Ta3V [Cmcm] by MACE-MPA-0 (machine-learned potential) => volume 17.1 Å³ per atom